We ran r²SCAN+rVV10 on hexagonal W2Si3As3SeS3 (space group P-6, No. 174) and found that its shear modulus is 21 GPa and its Young's modulus is 54 GPa.